Calculated properties

compound, symmetry, system, theory, remark, top optical phonon [cm-1], experimental value
Mg2CdZnO4, P3m1, -, PBEsol, without LO-TO splitting, 620, -
cubic diamond (carbon), -, -2% (001) biaxial strain, PBEsol, without LO-TO splitting, 1356, "unstrained C (diamond, Fd-3m): highest zone-centre phonon = 1332 cm⁻¹ (single crystal, T2g, Raman)"
Li2TiWO6, R3, -, PET-OMat-S+D3(BJ) (machine-learned potential), without LO-TO splitting, 883, -
orthorhombic Ge1 O4 Sn1, Cmmm, +1% uniaxial deformation along [100], CHGNet 0.3.0 (machine-learned potential), without LO-TO splitting, 714, -